First-principles data

| compound | space group | case | theory | remark | result |
|---|---|---|---|---|---|
| Al1 As4 Ga6 Sb3 | Cm | Si dopant on a Sb site (SiSb) (site 3 of 3), sublattice concentration 1/9 | r2SCAN | - | lattice constant a 7.142 Å; lattice constant b 4.125 Å; lattice constant c 23.83 Å; mean distance from the doped site to its 4 nearest neighbours 2.395 Å; change in volume per atom -1.615 % |
| Ga3 N2 P1 | Cm | C dopant on a N site (CN) (site 3 of 4), sublattice concentration 1/12 | r2SCAN | - | lattice constant a 12.82 Å; lattice constant b 3.342 Å; lattice constant c 8.101 Å; mean distance from the doped site to its 4 nearest neighbours 1.959 Å; change in volume per atom 0.239 % |
| F2 O1 Te1 | Pca2_1 | N dopant on an O site (NO), with 25% nitrogen | rVV10 | - | lattice constant a 5.825 Å; lattice constant b 7.784 Å; lattice constant c 5.615 Å; mean distance from the doped site to its nearest neighbour 2.032 Å; change in volume per atom -2.156 % |
| titanite-type CaGe2O5 | C2/c | Cu dopant on a Ge site (CuGe) (4-fold site), sublattice concentration 1/8 | HSE06 | - | lattice constant a 6.579 Å; lattice constant b 8.808 Å; lattice constant c 6.922 Å; mean distance from the doped site to its 4 nearest neighbours 1.824 Å; change in volume per atom 0.446 % |
| Ca2 O7 Ru2 | I4_1/amd | Cl dopant on an O site (ClO) (next to 4 Ca), sublattice concentration 1/28 | r2SCAN | - | lattice constant a 7.245 Å; lattice constant c 10.29 Å; mean distance from the doped site to its 4 nearest neighbours 2.509 Å; change in volume per atom 2.900 % |
| Rh5Al | Cmmm | - | r2SCAN | - | lattice constant a 3.791 Å; lattice constant b 11.45 Å; lattice constant c 3.788 Å |
| Hg1 S2 Se1 Zn2 | R3m | P dopant on a S site (PS) (next to 4 Zn), sublattice concentration 1/8 | r2SCAN | - | lattice constant a 3.931 Å; lattice constant c 30.26 Å; mean distance from the doped site to its 4 nearest neighbours 2.297 Å; change in volume per atom -0.221 % |
| Co3 Ru3 Ta2 | P4mm | Pt dopant on a Co site (PtCo) (next to 4 Co, 4 Ru and 4 Ta), sublattice concentration 1/12 | r2SCAN | - | lattice constant a 3.770 Å; lattice constant c 7.490 Å; mean distance from the doped site to its 12 nearest neighbours 2.685 Å; change in volume per atom 1.179 % |
| Ir1 Mg1 Ni2 O6 | R3 | Co dopant on a Ni site (CoNi) (site 1 of 2), sublattice concentration 1/8 | r2SCAN | doubtful | lattice constant a 5.014 Å; lattice constant c 13.64 Å; mean distance from the doped site to its 6 nearest neighbours 1.929 Å; change in volume per atom -0.286 % |
| Co2AgCu4 | R3m | - | PBEsol | - | lattice constant a 2.562 Å; lattice constant c 44.12 Å |
| Ba1 Cu1 Sc1 Se3 | P2_1/m | - | r2SCAN | - | lattice constant a 8.525 Å; lattice constant b 4.050 Å; lattice constant c 9.155 Å |
| Sn3GeSi2 | Cm | - | r2SCAN | - | lattice constant a 14.09 Å; lattice constant b 4.281 Å; lattice constant c 12.13 Å |